Calculated properties

With r2SCAN meta-GGA, we obtain for Rh2ScZr6 (C2/m, monoclinic) a colour CIELAB (L*) of 81, a colour CIELAB (a*) of 0.00, a colour CIELAB (b*) of 4 and a colour CIELAB (C*) of 4.
Calculations on SrMg4ZnIn2 (R-3m) with r2SCAN meta-GGA yield a colour CIELAB (L*) of 90, a colour CIELAB (a*) of -1, a colour CIELAB (b*) of -2 and a colour CIELAB (C*) of 2.
Calculations on Nb4RuTa4 (I4/mmm, tetragonal) with r2SCAN meta-GGA yield a colour CIELAB (L*) of 82, a colour CIELAB (a*) of -3, a colour CIELAB (b*) of 3 and a colour CIELAB (C*) of 4.
Calculations on SrRh2Sn (P63/mmc) with r2SCAN meta-GGA yield a colour CIELAB (L*) of 73, a colour CIELAB (a*) of 8, a colour CIELAB (b*) of -4 and a colour CIELAB (C*) of 9.